Relaxed structures from a DFT study of interstitial O near the interface of amorphous HfO2 on amorphous Al2O3

They can include metastable forms and reference structures, such as a clean host or a free molecule. Learned potentials proposed many of the starting structures, and made any amorphous part.

A periodic cell (Al52Hf40O159), relaxed in r2SCAN:
251
Lattice="11 0 0 0 11 0 0 0 23.3476" pbc="T T T"
Al 3.324 7.147 0.024
O 0.77 4.505 0.149
Hf 0.074 6.539 0.232
Hf 1.188 9.469 0.34
Hf 4.708 2.294 0.436
O 2.417 0.144 0.534
O 9.682 3.095 0.519
O 3.767 5.44 0.536
O 7.137 7.261 0.634
Hf 8.182 1.849 0.822
Hf 4.519 9.987 0.957
Hf 8.101 8.942 1.099
O 1.753 7.575 1.193
O 10.087 8.222 1.151
O 4.437 7.803 1.33
O 8.589 10.976 1.456
O 7.514 4.977 1.593
O 0.967 1.921 1.651
Hf 5.396 5.802 1.814
O 6.317 9.809 1.772
O 5.083 3.746 1.933
O 4.418 1.131 1.996
O 10.249 5.686 2.048
Hf 0.085 3.758 2.14
O 0.907 9.791 2.369
O 7.058 1.769 2.606
Hf 2.279 0.653 2.72
O 3.462 9.909 2.653
O 1.688 4.37 2.993
Hf 2.959 7.965 3.066
Hf 10.741 8.165 3.135
O 8.431 9.015 3.167
Hf 7.313 10.875 3.343
Hf 8.438 5.26 3.358
O 3.998 6.272 3.376
O 9.537 3.476 3.523
O 6.624 6.475 3.467
Hf 5.211 2.582 3.632
O 1.282 7.033 3.72
O 3.374 1.77 4.061
O 9.444 6.942 4.209
O 7.04 3.96 4.298
O 8.909 0.519 4.417
O 1.119 0.816 4.362
O 4.432 4.183 4.533
Hf 2.522 5.172 4.588
Hf 7.486 7.968 4.746
O 6.316 9.729 4.707
O 10.769 9.048 4.95
Hf 8.352 2.457 4.98
O 3.183 8.456 4.969
O 6.388 1.509 5.071
Hf 10.648 0.019 5.443
Hf 5.713 5.573 5.385
O 1.752 3.519 5.527
O 7.77 5.996 5.652
O 5.745 7.549 5.797
Hf 2.473 1.549 5.959
Hf 4.605 9.227 6.033
O 4.02 0.159 6.07
O 10.183 1.993 6.162
O 10.073 5.092 6.201
O 1.301 6.076 6.152
Hf 10.486 7.178 6.159
O 8.523 8.576 6.311
O 3.828 5.711 6.436
O 4.138 2.648 6.613
O 1.308 10.958 6.736
O 8.089 3.171 6.822
Hf 5.558 1.186 7.103
Hf 0.678 4.101 7.116
O 6.2 5.024 7.334
O 7.623 0.746 7.432
Hf 8.349 5.07 7.393
O 0.85 8.205 7.389
O 9.812 10.582 7.369
Hf 2.497 6.966 7.715
O 5.8 10.1 7.675
O 1.63 2.346 7.82
O 3.681 8.643 7.847
Hf 7.834 9.754 7.751
Hf 4.438 4.149 7.897
O 9.523 6.878 7.936
Hf 9.271 1.774 8.062
O 2.102 4.98 8.261
Hf 0.566 10.012 8.334
O 5.866 2.649 8.473
O 10.06 3.799 8.489
O 4.037 0.889 8.779
O 6.888 7.859 8.852
O 4.354 5.923 9.212
O 10.806 0.858 9.356
Hf 4.231 9.946 9.422
O 8.028 5.488 9.488
O 3.68 3.368 9.633
O 8.562 9.729 9.603
O 2.076 10.492 9.585
Hf 2.209 1.758 9.698
O 8.333 2.346 9.769
O 2.022 7.099 9.801
Hf 9.441 7.427 9.883
O 5.976 8.405 9.908
O 10.987 8.705 9.923
Hf 6.162 6.199 10.062
O 5.838 0.029 10.448
Hf 5.335 2.165 10.39
Hf 2.688 5.22 10.354
O 1.385 3.647 10.538
Hf 9.228 3.954 10.496
O 5.878 4.21 10.653
O 10.294 5.957 10.944
O 3.56 9.082 11.081
O 3.63 1.504 11.249
Hf 7.276 9.857 11.175
Hf 10.31 0.618 11.303
Hf 1.612 8.722 11.28
O 8.22 7.891 11.387
O 1.24 1.318 11.635
O 10.2 2.655 11.717
O 8.286 0.465 11.856
Al 0.882 3.157 12.144
O 6.32 6.251 12.07
O 8.218 4.313 12.176
O 3.17 5.646 12.158
O 0.042 9.973 12.182
Al 6.443 4.346 12.327
O 6.05 2.509 12.511
Al 2.751 1.16 12.742
Al 10.743 6.183 12.675
O 1.148 7.333 12.717
Al 7.492 7.298 12.964
O 6.912 9.127 13.036
O 0.481 4.645 13.108
O 2.155 10.475 13.337
Al 8.341 1.386 13.39
O 2.161 2.825 13.392
O 9.092 6.351 13.523
O 4.292 0.62 13.615
O 10.018 0.801 13.649
Al 2.866 6.562 13.62
Al 0.433 10.64 13.943
Al 5.581 1.696 14.018
Al 8.447 4.595 14.042
O 3.583 8.196 14.011
O 6.667 4.536 14.089
O 8.809 2.849 14.273
Al 3.64 10.026 14.286
O 7.016 0.63 14.354
O 4.435 5.86 14.528
Al 6.855 9.843 14.648
Al 1.542 4.071 14.657
O 6.8 7.281 14.738
Al 10.359 2.125 15.008
O 1.978 5.825 15.041
Al 4.959 7.542 15.013
O 0.909 1.148 15.063
Al 5.383 4.593 15.239
O 10.819 9.627 15.248
O 5.244 9.522 15.306
O 5.209 2.761 15.44
O 10.919 3.797 15.46
O 8.213 9.255 15.617
O 8.514 5.2 15.836
O 3.194 10.858 15.812
Al 8.223 7.357 15.893
O 2.48 3.221 15.989
Al 2.3 1.37 16.074
O 9.992 7.107 16.23
O 9.615 1.201 16.308
Al 9.354 10.405 16.403
Al 10.305 5.211 16.471
Al 0.093 8.452 16.53
O 4.323 7.348 16.674
Al 2.352 6.277 16.782
O 5.895 4.914 16.936
Al 4.391 10.312 17.045
O 1.674 7.939 17.148
Al 5.551 2.356 17.194
Al 7.677 4.681 17.344
O 7.287 2.862 17.364
O 0.792 5.548 17.366
O 5.424 0.678 17.499
O 7.382 7.195 17.484
Al 8.537 1.657 17.591
O 10.382 9.685 17.669
O 8.059 10.978 17.657
O 2.597 1.58 17.777
Al 2.6 3.418 17.778
Al 5.63 7.609 17.814
O 3.252 5.188 17.902
O 9.665 4.416 17.987
O 5.519 9.311 18.052
O 2.979 10.09 18.215
O 4.469 3.17 18.444
Al 4.956 4.981 18.495
Al 2.153 8.667 18.691
Al 6.823 10.316 18.688
O 1.231 3.55 18.949
Al 0.223 5.042 19.026
O 7.66 5.153 19.08
O 9.165 2.082 19.151
O 5.358 6.593 19.197
Al 2.722 0.522 19.268
Al 8.018 7.025 19.279
Al 10.728 10.386 19.26
O 0.885 0.659 19.529
O 9.73 6.968 19.536
O 7.62 8.905 19.511
Al 8.866 3.878 19.608
O 0.735 9.013 19.705
O 3.099 7.92 19.945
O 1.137 6.274 19.97
O 6.732 0.457 20.128
Al 1.03 2.318 20.201
O 2.777 1.993 20.328
O 5.392 4.453 20.301
Al 4.008 3.214 20.399
O 9.486 10.804 20.41
Al 8.299 1.304 20.548
Al 0.034 7.583 20.466
O 10.325 4.25 20.558
O 3.812 10.65 20.55
Al 2.715 6.316 20.781
O 7.887 3.082 20.891
Al 5.754 6.114 21.007
O 7.291 7.005 21.024
O 3.008 4.538 21.122
Al 7.265 8.749 21.222
Al 4.004 8.895 21.153
Al 5.31 0.326 21.271
O 5.102 2.259 21.431
O 5.677 9.386 21.586
Al 6.417 3.51 21.663
O 4.343 6.972 21.734
O 0.486 2.406 21.907
O 0.113 8.103 22.184
Al 9.554 10.647 22.156
O 8.5 1.035 22.321
Al 10.393 3.866 22.353
O 6.405 5.12 22.446
O 1.958 6.344 22.429
O 8.419 9.315 22.443
O 9.465 5.545 22.729
O 3.119 8.956 22.787
Al 2.523 4.555 22.899
O 0.095 10.956 22.904
O 5.182 0.408 23.041
O 2.834 2.791 23.228
Al 1.353 1.536 23.269
O 6.644 2.736 23.306
Al 7.805 5.747 23.339

A periodic cell (Al52Hf40O159, charge +1, net moment 1 μB), relaxed in r2SCAN:
251
Lattice="11 0 0 0 11 0 0 0 23.3476" pbc="T T T"
Al 3.312 7.159 0.017
O 0.754 4.514 0.146
Hf 0.054 6.552 0.229
Hf 4.692 2.297 0.441
Hf 1.189 9.491 0.35
O 9.673 3.078 0.509
O 3.759 5.45 0.532
O 2.414 0.157 0.558
O 7.126 7.257 0.632
Hf 8.172 1.839 0.814
Hf 4.513 9.992 0.973
O 10.073 8.24 1.145
Hf 8.075 8.941 1.092
O 1.752 7.594 1.164
O 4.422 7.825 1.332
O 8.601 10.98 1.485
O 7.48 4.967 1.582
O 0.977 1.924 1.69
Hf 5.357 5.819 1.849
O 6.321 9.833 1.78
O 4.403 1.159 2.018
O 5.066 3.758 1.962
O 10.196 5.666 2.027
Hf 0.066 3.765 2.134
O 0.902 9.813 2.38
O 7.067 1.763 2.635
O 3.458 9.933 2.674
Hf 2.333 0.702 2.769
O 1.657 4.377 3.013
Hf 2.894 7.993 3.059
Hf 10.672 8.261 3.141
O 8.431 9.008 3.174
Hf 8.421 5.256 3.32
O 3.91 6.277 3.332
Hf 7.379 10.878 3.361
O 9.541 3.477 3.526
O 6.6 6.444 3.507
Hf 5.267 2.616 3.652
O 1.2 7.118 3.683
O 3.458 1.811 4.143
O 9.394 6.94 4.213
O 7.085 3.97 4.358
O 8.959 0.551 4.482
O 1.246 0.81 4.474
O 4.482 4.205 4.602
Hf 2.564 5.153 4.573
O 6.298 9.733 4.678
Hf 7.438 7.938 4.761
Hf 8.385 2.501 5.039
O 3.152 8.512 4.971
O 10.747 9.107 4.967
O 6.443 1.547 5.158
Hf 10.724 0.051 5.484
O 1.862 3.502 5.558
Hf 5.687 5.542 5.612
O 7.704 6.065 5.813
O 5.696 7.567 5.823
O 1.25 6.036 6.022
Hf 4.613 9.271 5.975
O 4.167 0.258 6.086
Hf 2.599 1.613 6.089
Hf 10.438 7.169 6.108
O 10.263 2.061 6.194
O 9.979 5.057 6.156
O 8.52 8.643 6.269
O 3.759 5.843 6.423
O 8.039 3.104 6.929
O 1.415 10.984 6.86
O 4.314 2.792 7.001
Hf 0.575 4.091 6.995
Hf 5.672 1.221 7.142
O 0.842 8.198 7.307
O 9.904 10.581 7.407
O 6.202 4.972 7.517
Hf 8.348 5.067 7.504
O 7.689 0.705 7.569
Hf 2.494 6.934 7.553
O 5.817 10.103 7.716
O 1.592 2.425 7.828
O 3.652 8.66 7.805
Hf 7.893 9.692 7.806
O 9.516 6.928 7.887
Hf 9.376 1.723 8.072
O 10.024 3.754 8.419
O 1.443 5.336 8.381
Hf 0.633 9.929 8.354
Hf 4.809 3.993 8.592
O 3.814 0.774 8.671
O 5.949 2.34 8.931
O 7.125 7.872 8.87
O 3.972 5.977 9.249
Hf 4.283 9.931 9.299
O 0.035 0.817 9.366
Hf 2.172 1.665 9.612
O 8.335 5.4 9.571
O 3.12 3.559 9.698
O 8.733 9.728 9.651
O 6.107 8.36 9.842
O 2.131 10.29 9.793
Hf 9.277 7.275 9.875
O 1.936 7.391 9.882
O 8.848 2.112 10
O 0.047 8.525 9.974
Hf 2.053 5.232 10.272
O 0.753 3.721 10.531
Hf 9.564 3.994 10.513
O 5.825 10.861 10.485
O 5.578 4.016 10.789
Hf 4.697 6.954 10.846
Hf 5.604 1.871 10.876
O 10.49 5.999 10.97
O 3.838 8.745 11.022
O 3.716 1.528 11.229
Hf 7.378 9.744 11.184
Hf 10.173 0.82 11.264
Hf 1.554 8.931 11.398
O 8.384 7.923 11.537
O 1.273 1.417 11.598
O 8.21 0.401 11.874
O 3.227 6.025 11.906
O 6.246 6.435 12.027
O 10.162 2.659 12.122
O 8.27 4.369 12.073
Al 6.544 4.651 12.096
O 10.96 10.088 12.093
Al 0.865 3.145 12.224
Al 2.75 1.217 12.715
O 6.438 2.161 12.713
Al 10.752 6.261 12.727
O 1.133 7.433 12.801
O 0.691 4.779 13.038
Al 7.519 7.332 13.012
O 6.859 9.11 13.048
O 2.156 10.412 13.148
O 2.262 2.914 13.336
Al 8.135 1.398 13.398
O 9.096 6.319 13.539
O 4.247 0.648 13.634
Al 2.764 6.617 13.594
O 9.819 0.716 13.73
O 6.609 4.593 13.887
O 3.569 8.207 13.938
Al 0.331 10.667 13.872
Al 8.397 4.556 14.002
Al 5.6 1.583 14.198
Al 3.595 10.017 14.254
O 8.661 2.829 14.35
O 4.388 5.877 14.416
O 7.001 0.525 14.546
Al 1.553 4.095 14.658
O 6.772 7.279 14.747
Al 6.839 9.761 14.701
O 0.905 1.194 14.846
Al 10.258 2.114 14.932
O 1.975 5.845 15.045
Al 4.915 7.541 14.993
Al 5.388 4.633 15.134
O 10.85 9.626 15.21
O 10.86 3.826 15.308
O 5.179 9.498 15.287
O 5.199 2.83 15.393
O 8.234 9.191 15.622
O 8.444 5.211 15.8
O 3.062 10.793 15.761
Al 8.215 7.313 15.911
Al 2.21 1.341 16.032
O 2.411 3.195 15.973
O 9.99 7.082 16.205
O 9.701 1.216 16.353
Al 10.262 5.187 16.428
Al 9.345 10.419 16.36
Al 0.073 8.448 16.507
O 4.318 7.337 16.651
Al 2.297 6.261 16.796
O 5.864 4.906 16.875
Al 4.342 10.306 16.998
O 1.643 7.921 17.146
Al 5.516 2.403 17.155
O 5.303 0.73 17.287
O 7.26 2.851 17.344
Al 7.65 4.659 17.326
O 0.747 5.501 17.334
O 7.364 7.183 17.491
Al 8.531 1.661 17.568
O 10.361 9.688 17.635
O 8.024 10.983 17.599
O 2.502 1.549 17.737
Al 2.551 3.39 17.77
Al 5.614 7.625 17.804
O 9.606 4.376 17.929
O 3.212 5.174 17.879
O 5.535 9.345 18.015
O 2.965 10.074 18.196
O 4.424 3.166 18.41
Al 4.92 4.983 18.454
Al 2.127 8.659 18.687
Al 6.885 10.256 18.696
O 1.184 3.542 18.94
Al 0.177 5.044 19.017
O 9.135 2.063 19.142
O 7.63 5.13 19.063
Al 2.695 0.512 19.248
O 5.326 6.591 19.171
Al 10.704 10.38 19.239
Al 8.015 6.981 19.272
O 0.866 0.64 19.546
O 9.737 6.887 19.498
O 7.661 8.872 19.512
Al 8.833 3.851 19.592
O 0.693 8.993 19.677
O 1.134 6.261 19.945
O 3.076 7.924 19.941
O 6.712 0.443 20.085
Al 1.01 2.311 20.199
O 2.764 1.998 20.283
O 5.37 4.445 20.266
Al 3.992 3.216 20.385
Al 0.016 7.558 20.449
O 9.461 10.791 20.396
Al 8.273 1.29 20.54
O 10.289 4.238 20.54
O 3.791 10.651 20.533
Al 2.701 6.314 20.775
O 7.863 3.061 20.884
Al 5.729 6.1 20.986
O 7.274 6.986 21.004
O 2.996 4.536 21.12
Al 3.988 8.899 21.145
Al 7.257 8.727 21.221
Al 5.292 0.321 21.256
O 5.084 2.253 21.417
O 5.673 9.387 21.549
Al 6.397 3.499 21.653
O 4.331 6.975 21.722
O 0.483 2.412 21.911
Al 9.549 10.633 22.143
O 0.074 8.088 22.162
O 8.474 1.011 22.318
Al 10.379 3.87 22.345
O 6.388 5.108 22.419
O 1.944 6.349 22.42
O 8.401 9.309 22.443
O 9.444 5.54 22.722
O 3.117 8.972 22.781
Al 2.51 4.565 22.897
O 0.082 10.958 22.903
O 5.155 0.407 23.036
O 2.822 2.8 23.235
Al 1.344 1.547 23.292
O 6.625 2.731 23.311
Al 7.778 5.735 23.328

A periodic cell (Al52Hf40O159), relaxed in r2SCAN:
251
Lattice="11 0 0 0 11 0 0 0 23.3476" pbc="T T T"
Al 3.307 7.155 0.019
O 0.763 4.513 0.144
Hf 0.063 6.544 0.248
Hf 1.189 9.477 0.327
Hf 4.7 2.309 0.434
O 2.422 0.151 0.518
O 9.676 3.101 0.509
O 3.747 5.45 0.532
O 7.127 7.281 0.615
Hf 8.172 1.863 0.833
Hf 4.507 9.992 0.948
Hf 8.088 8.957 1.108
O 1.755 7.591 1.181
O 10.063 8.216 1.171
O 4.429 7.802 1.326
O 8.572 10.989 1.464
O 0.963 1.924 1.635
O 7.502 4.996 1.575
Hf 5.401 5.807 1.778
O 6.294 9.812 1.794
O 5.069 3.758 1.928
O 4.394 1.147 1.993
O 10.22 5.659 2.032
Hf 0.059 3.749 2.131
O 0.89 9.831 2.349
O 7.037 1.774 2.615
O 3.448 9.908 2.642
Hf 2.264 0.656 2.708
O 1.666 4.382 2.968
Hf 2.967 7.962 3.071
Hf 10.736 8.227 3.151
O 8.406 9.047 3.176
Hf 8.432 5.278 3.346
O 4.014 6.273 3.41
O 6.603 6.511 3.416
Hf 7.28 10.885 3.358
O 9.498 3.472 3.502
Hf 5.183 2.577 3.626
O 1.269 7.067 3.687
O 3.369 1.731 4.078
O 9.436 6.966 4.177
O 1.079 0.864 4.331
O 6.992 3.98 4.263
O 8.861 0.548 4.444
O 4.369 4.15 4.537
Hf 2.479 5.163 4.577
Hf 7.447 7.97 4.716
O 6.335 9.763 4.786
Hf 8.292 2.486 4.973
O 3.16 8.473 4.976
O 10.74 9.101 4.952
O 6.34 1.537 5.088
Hf 5.642 5.587 5.301
Hf 10.629 0.078 5.423
O 1.727 3.505 5.502
O 7.72 6.015 5.571
O 5.704 7.56 5.789
Hf 2.449 1.56 5.96
O 3.998 0.167 6.117
O 9.982 5.069 6.121
O 1.228 6.069 6.094
Hf 4.559 9.226 6.09
O 10.171 2.055 6.173
Hf 10.417 7.178 6.156
O 8.528 8.53 6.279
O 3.742 5.698 6.428
O 4.085 2.666 6.674
O 1.261 10.982 6.703
O 8.039 3.178 6.813
Hf 0.553 4.066 7.034
Hf 5.488 1.212 7.171
O 6.153 4.991 7.189
Hf 8.264 5.086 7.33
O 0.79 8.216 7.363
O 9.75 10.637 7.352
O 7.554 0.82 7.474
Hf 7.81 9.832 7.583
Hf 2.431 6.955 7.671
O 5.785 10.058 7.706
O 1.571 2.345 7.824
Hf 4.46 4.198 7.919
O 9.495 6.809 7.927
O 3.631 8.641 7.89
Hf 9.224 1.819 8.089
O 1.794 5.051 8.295
Hf 0.516 10.022 8.308
O 5.829 2.719 8.534
O 10.018 3.794 8.466
O 4.038 0.895 8.812
O 4.069 5.947 9.106
O 10.694 0.819 9.383
O 8.025 5.274 9.438
O 8.211 9.299 9.403
O 7.258 6.521 9.542
Hf 4.228 9.924 9.522
O 2.03 10.539 9.502
O 3.539 3.437 9.616
Hf 2.2 1.733 9.663
O 8.319 2.413 9.796
O 1.848 7.144 9.765
Hf 9.298 7.404 9.897
O 10.793 8.828 9.901
Hf 2.404 5.207 10.259
O 5.666 8.449 10.295
Hf 5.331 2.225 10.445
O 5.828 0.106 10.468
O 1.175 3.609 10.534
Hf 9.387 3.897 10.542
Hf 5.324 6.485 10.67
O 5.668 4.331 10.813
O 10.313 5.962 10.942
Hf 7.135 9.717 11.148
Hf 1.478 8.634 11.224
O 3.331 9.195 11.158
Hf 10.347 0.471 11.349
O 3.626 1.589 11.262
O 1.264 1.268 11.632
O 8.454 8.026 11.612
O 8.333 0.314 11.785
O 10.158 2.515 11.806
O 3.513 6.045 11.821
Al 0.861 3.035 12.174
O 8.316 4.339 12.163
Al 6.563 4.361 12.326
O 6.438 6.276 12.292
O 0.118 9.879 12.276
O 6.241 2.457 12.482
Al 10.757 6.141 12.675
O 1.233 7.21 12.687
Al 2.794 1.139 12.751
O 0.567 4.613 13.037
Al 7.624 7.342 13.064
O 6.825 9.112 13.069
Al 8.361 1.375 13.272
O 2.192 2.804 13.39
Al 2.948 6.604 13.514
O 2.185 10.563 13.466
O 4.382 0.608 13.562
O 9.183 6.301 13.594
O 10.025 0.737 13.659
Al 5.662 1.692 13.995
O 3.65 8.218 13.989
Al 0.469 10.64 14.012
O 6.725 4.458 14.105
Al 8.502 4.567 14.081
O 8.834 2.813 14.238
O 7.081 0.63 14.337
Al 3.698 10.055 14.298
O 4.493 5.85 14.425
Al 1.562 4.074 14.647
Al 6.875 9.871 14.653
O 6.863 7.273 14.804
Al 10.341 2.112 15.009
O 2.059 5.825 14.965
Al 5.014 7.54 14.988
O 0.892 1.171 15.114
Al 5.412 4.583 15.21
O 5.276 9.533 15.347
O 10.845 9.622 15.297
O 5.223 2.741 15.425
O 10.915 3.82 15.407
O 8.236 9.274 15.625
O 3.272 10.93 15.814
O 8.54 5.158 15.868
O 2.492 3.239 15.983
Al 8.239 7.411 15.966
Al 2.313 1.394 16.078
O 9.619 1.213 16.334
O 9.989 7.112 16.286
Al 9.372 10.418 16.423
Al 10.315 5.207 16.475
O 4.343 7.311 16.634
Al 0.1 8.448 16.576
Al 2.4 6.286 16.735
O 5.899 4.916 16.917
Al 4.411 10.332 17.059
Al 5.557 2.35 17.19
O 1.695 7.936 17.15
Al 7.669 4.671 17.343
O 0.838 5.535 17.316
O 7.289 2.862 17.368
O 7.376 7.219 17.519
O 5.459 0.677 17.551
Al 8.533 1.655 17.609
O 10.381 9.686 17.701
O 8.064 10.975 17.675
O 2.616 1.6 17.779
Al 2.619 3.437 17.771
Al 5.616 7.61 17.812
O 3.272 5.197 17.885
O 9.723 4.429 18.014
O 5.502 9.306 18.074
O 2.973 10.104 18.202
O 4.484 3.177 18.438
Al 4.967 4.981 18.487
Al 2.16 8.676 18.694
Al 6.806 10.336 18.697
O 1.265 3.561 18.95
Al 0.261 5.042 19.001
O 7.679 5.159 19.068
O 9.161 2.1 19.162
O 5.354 6.591 19.194
Al 2.728 0.534 19.265
Al 8.013 7.046 19.294
Al 10.736 10.398 19.282
O 0.892 0.677 19.525
O 7.602 8.926 19.533
Al 8.893 3.898 19.615
O 9.719 7.016 19.558
O 0.753 9.029 19.724
O 1.144 6.298 19.941
O 3.115 7.93 19.938
O 6.736 0.475 20.145
Al 1.04 2.333 20.203
O 2.787 1.998 20.336
O 5.406 4.455 20.298
Al 4.016 3.222 20.399
O 9.492 10.825 20.424
Al 0.039 7.597 20.477
O 3.825 10.658 20.541
Al 8.302 1.323 20.562
O 10.356 4.265 20.559
Al 2.716 6.327 20.772
O 7.913 3.113 20.916
Al 5.742 6.119 21.008
O 7.281 7.008 21.031
O 3.013 4.551 21.112
Al 7.259 8.756 21.239
Al 4.009 8.905 21.151
Al 5.314 0.34 21.28
O 5.107 2.271 21.436
O 5.673 9.395 21.613
Al 6.425 3.521 21.669
O 4.337 6.979 21.733
O 0.485 2.412 21.902
O 0.11 8.116 22.197
Al 9.547 10.66 22.168
O 8.489 1.044 22.335
Al 10.392 3.876 22.348
O 1.945 6.351 22.414
O 6.384 5.131 22.458
O 8.417 9.326 22.454
O 9.46 5.56 22.718
O 3.117 8.964 22.778
Al 2.512 4.564 22.89
O 0.092 10.967 22.905
O 5.185 0.421 23.05
O 2.829 2.802 23.216
Al 1.353 1.542 23.258
O 6.64 2.748 23.313
Al 7.802 5.769 23.323
